DFT results

Q: What does transition-state theory on optB88-vdW//r2SCAN+rVV10 give for the reaction O-H* + AlMe2(OiPr) → O-AlMe2* + iPrOH (AlMe2(OiPr) = isopropoxodimethylaluminium) on methylated amorphous SiO2 (a model of SiOCH), with 2.8 Si-CH3 and 1.4 OH per nm² (1.45 nm² cell, gas at 10 Pa) (remark: not checked against measurements; an upper limit; one patch of a glass that a learned potential made; the slab may have a lower form)?
A: The Arrhenius desorption energy E_des of the gaseous product, T = 250 °C is 1.39 eV and the log10 of the desorption rate constant of the gaseous product in s⁻¹ at 250 °C is 4.7.

Q: What does transition-state theory on ωB97M-V//r2SCAN+rVV10 give for the reaction O-H* + Mo(MeCp)(CO)2(NO) → O-Mo(CO)2(NO)* + MeCpH (Mo(MeCp)(CO)2(NO) = dicarbonyl(methylcyclopentadienyl)(nitrosyl)molybdenum) on amorphous Al2O3 surface with an OH density of 7.2 nm⁻² (in-plane cell area 1.11 nm², pressure of the gas 10 Pa) (remark: not checked against measurements; one patch of a glass that a learned potential made; the slab has a lower form; with estimated vibrations)?
A: The Arrhenius desorption energy E_des of the gaseous product, T = 250 °C is 0.80 eV and the log10 of the desorption rate constant of the gaseous product in s⁻¹ at 250 °C is 10.0.

Q: What does transition-state theory on optB88-vdW//r2SCAN+rVV10 give for the reaction O-H* + Hf(OtBu)4 → O-Hf(OtBu)3* + tBuOH (Hf(OtBu)4 = tetrakis(tert-butoxo)hafnium) on a-WO3 with 4.1 OH/nm² (W native oxide model) (in-plane cell area 1.46 nm², pressure of the gas 10 Pa) (remark: not checked against measurements; an upper limit; one patch of a glass that a learned potential made)?
A: The Arrhenius desorption energy E_des of the gaseous product, T = 250 °C is 1.30 eV and the log10 of the desorption rate constant of the gaseous product in s⁻¹ at 250 °C is 6.3.

Q: What does transition-state theory on optB88-vdW//r2SCAN+rVV10 give for the reaction N-H* + SiMe3Cl → N-SiMe3* + HCl (SiMe3Cl = chlorotrimethylsilane) on amorphous Si3N4 surface with 4.3 NH2 nm⁻² and 4.3 NH nm⁻² (in-plane cell area 1.16 nm², pressure of the gas 10 Pa) (remark: not checked against measurements; its edge-sharing tetrahedra may be unusually reactive; one patch of a glass that a learned potential made; the adsorbed by-product has given its proton to another atom; the slab has a lower form)?
A: The Arrhenius desorption energy E_des of the gaseous product, T = 250 °C is 0.60 eV and the log10 of the desorption rate constant of the gaseous product in s⁻¹ at 250 °C is 10.3.